Computed values

1. W3VN4 in #25: HSE06 average DOS within approximately ±0.4 eV of the Fermi level 0.421 states/eV per atom
2. In2La4O in #139, (100) facet, film thickness 12.2 Å: HSE03 average DOS within approximately ±0.2 eV of the Fermi level 0.754 states/eV per atom